Computed values

formula  system  method  TiO3 kinetic energy perpendicular to the surface at 8.57 fs [eV]  TiO3 kinetic energy perpendicular to the surface at 17.62 fs [eV]  TiO3 kinetic energy perpendicular to the surface at 27.25 fs [eV]  TiO3 kinetic energy perpendicular to the surface at 39.85 fs [eV]  TiO3 kinetic energy perpendicular to the surface at 54.91 fs [eV]  TiO3 kinetic energy perpendicular to the surface at 76.51 fs [eV]
TiN(100) with each replaced N exchanged for 2 O, 2.8 per nm², starting from the bare surface  recoil ejection of TiO3 from the surface, single trajectory, E_recoil = 19.26 eV, TiO3 with its bridging ligands kicked collectively along the outward normal, 3 Ti–N + 8 O–Ti bonds to the surface, Ti depth 1.64 Å below the top atom, cell area 0.71 nm², 0 K  r²SCAN molecular dynamics  17.47  13.76  9.97  6.62  4.28  2.58